First-principles data

orthorhombic BiCuK2 (#63) | DFT-HSE06 | theoretical band gap: 1.4 eV
trigonal FeMnO6Sc2 (#157) | DFT-r2SCAN | volume: 11 Å³ per atom
monoclinic AlNaTe2 (#12) | DFT-HSE06 | theoretical least direct gap: 2.93 eV | theoretical band gap with spin-orbit coupling: 2.74 eV
tetragonal Co4PdS5 (#131) | DFT-r2SCAN | net moment: 0.0 μB per atom
tetragonal F2O5Rb2SrTc2 (#139) | DFT-r2SCAN | net moment: 0.0 μB per atom
monoclinic Al4P6S18 (#5) | r²SCAN+rVV10 | shear modulus: 22 GPa | Young's modulus: 54 GPa
cubic O2Sr (#205), (201) surface plane | DFT-r2SCAN | surface energy: 0.7 J/m²
ilmenite-type O3SnTi | r²SCAN+rVV10 | density: 4.69 g/cm³ | energy above competing phases: 27 meV/atom | cohesive energy: 5.97 eV/atom
tetragonal O5Pb3Zr (#129) | r²SCAN+rVV10 | energy of formation: -2.0 eV per atom
monoclinic BBaBeF7 (#4) | DFT-r2SCAN | shear modulus: 19 GPa | Young's modulus: 48 GPa
Ge2SiP4 (I-4) | r²SCAN+rVV10 | volume: 20 Å³ per atom
triclinic CoF6Nb (#2) | r²SCAN+U | volume: 14 Å³ per atom
tetragonal AlCa2F13Li9N (#107) | DFT-HSE06 | theoretical band gap: 4.0 eV
Mo2O5 (P21/c) | r²SCAN+rVV10 | volume: 12 Å³ per atom
triclinic BaC2W (#1) | r²SCAN+rVV10 | volume: 19 Å³ per atom
monoclinic ClRhSe3Si (#12) | r²SCAN+rVV10 | volume: 24 Å³ per atom